Formula	Symmetry	Case	Theory	Remark	Result	experimental value
ZrRh3Ge2	P63/mmc	-	r2SCAN meta-GGA	-	rms Fermi velocity 5.29 10⁵ m/s	-
KPbBiTeO6	P1	-	r2SCAN meta-GGA	-	volumetric mass density 7.08 g/cm3; energy relative to the most stable decomposition products -1 meV atom⁻¹; E_coh 3.91 eV per atom	-
PtCuAl4	P4/mmm	H interstitial (H_i)	r2SCAN meta-GGA	-	H binding energy (one added atom) -0.51 eV; ΔV_rel(H_i) 1.9 Å3; total magnetic moment of the cell with one extra H atom relative to the pristine cell 0.00 μ_B	-
Sr2La5O3N4	I4/mmm	(112) face	r²SCAN+rVV10	-	surface energy γ 0.90 J/m^2	-
NbMn6FeAs2	P4mm	-	r2SCAN meta-GGA	-	ΔHf -0.21 eV per atom	-
Fe3NiAl4	P4/mmm	(201) face	r2SCAN meta-GGA	-	work function φ 4.63 eV	-
ScTaW2C4	P6_3mc	-	r2SCAN meta-GGA	-	rigidity modulus 215 GPa; modulus of elasticity 524 GPa	-
ZnP2Cl	P2_1/c	-	r2SCAN meta-GGA	-	volume 22.0 Å3/atom	-
Si39BC39As	P1	-	r2SCAN meta-GGA	-	volumetric mass density 3.29 g/cm3	-
Ta3Ru4Cd2	I4/mmm	-	r2SCAN meta-GGA	-	volume 16.5 Å3/atom	-
Os2TaIn	Fm-3m	-	r2SCAN meta-GGA	-	volume 16.2 Å3/atom	-
AlSiCN	P3m1	Be-on-Al substitution (Be_Al)	the study of a defect (r²SCAN+rVV10, against HSE06's band edges)	-	defect formation energy E_f (EF at midgap, most favorable chemical potentials) 0.06 eV	-
potassium hydrosulfide	P2_1/m	-	HSEsol	-	magnetic moment 0.00 μB/atom	-
NiAs-type CoSb	P63/mmc	-	r2SCAN meta-GGA	-	volumetric mass density 8.96 g/cm3; energy relative to the most stable decomposition products 68 meV atom⁻¹; density of states at the Fermi energy 0.49 per eV per atom	density = 8.8 g/cm³ (hexagonal, 298 K)
Y4Hf3O12	P-1	-	r2SCAN meta-GGA	-	volume 13.1 Å3/atom	-
LiZn10GaGe8Se16S12	C2	(11-1) face	r²SCAN+rVV10	-	surface energy γ 0.58 J/m^2	-
Y7Co6Al5	Pmn21	-	r2SCAN meta-GGA	-	volume 19.2 Å3/atom	-
HfV3OF17	Pc	-	r²SCAN+U+rVV10	-	magnetic moment 0.00 μB/atom	-
La7Ni8ScO16(O2)8	P1	-	r²SCAN+U	-	maximum local magnetic moment 0.95 μ_B; μ0M 0.00 T; magnetic energy difference ΔE = E_other − EFM (lowest-energy other order) -5.1 meV per magnetic atom	-
AgCu15InB15S32	P-4	-	B3LYP	-	calculated electronic band gap 3.46 eV	-
HgBeSe2	I-42d	-	r²SCAN+rVV10	-	ΔHf -0.57 eV per atom	-
Tl2Zn5Te6	P-4m2	-	r²SCAN+rVV10	-	volumetric mass density 6.53 g/cm3; energy relative to the most stable decomposition products 33 meV atom⁻¹; E_coh 2.62 eV per atom	-
orthorhombic NiGe	Pnma	(210) surface, no spin	r2SCAN meta-GGA	-	work function φ 4.97 eV	-
SO3	P212121	-	r2SCAN meta-GGA	-	magnetic moment 0.00 μB/atom	-
Ta3Fe2Ru2	I4/mmm	-	r2SCAN meta-GGA	-	rigidity modulus 70 GPa; modulus of elasticity 192 GPa	-
Cu5O6	C2/m	-	r²SCAN+U+rVV10	-	rigidity modulus 27 GPa; modulus of elasticity 75 GPa	-
Rb3SbTe3	P2_13	-	HSE06 hybrid DFT	-	calculated electronic band gap 2.44 eV	-
SrHo2Te4	Pnma	-	HSE06 hybrid DFT	4f levels left out	calculated direct band gap 1.39 eV; calculated Eg^SOC 1.18 eV	-
Cd2Zn2PSe2Br	Pc	-	HSE06 hybrid DFT	-	calculated electronic band gap 2.10 eV	-
CsNdNb2O7	Pmc21	(100) surface	DFT (PBEsol)	may be polar	surface energy γ 1.18 J/m^2	-
magnesium cobalt sulfide	Fd-3m	neutral S-site vacancy (V_S)	r2SCAN meta-GGA	-	change in net magnetic moment per vacancy 0.00 μ_B	-
Be2Si3CN4	F222	-	HSE06 hybrid DFT	-	calculated direct band gap 4.10 eV; volumetric mass density 3.26 g/cm3; energy relative to the most stable decomposition products 35 meV atom⁻¹	-